When hexagonal MoN [No. 194] (+1.6% (0001) biaxial strain, out-of-plane dimension fixed) is calculated with LDA, the D(E) averaged from about 0.2 eV below to about 0.2 eV above EF is 0.418 states/eV per atom.
We ran MACE-MPA-0+D3(BJ) (machine-learned potential) on Ga3ScO6 [R32] and found that its polycrystalline transverse sound velocity is 3.801 km/s and its Debye characteristic temperature from elastic data is 582.4 K.
When hexagonal TiMo3S8 [No. 187] (under biaxial strain of -3% in the (0001) plane) is calculated with GFN1-xTB (tight binding) (remark: doubtful: it relaxed to a cell whose proportions differ from the given one's by over 8%), the theoretical band gap is 0.31 eV.
We ran LDA on Sr2SBr2 [Ibam] (remark: doubtful: it relaxed to a cell whose proportions differ from the given one's by over 8%) and found that its hole effective mass mh* harmonically averaged over directions is 1.103 mₑ.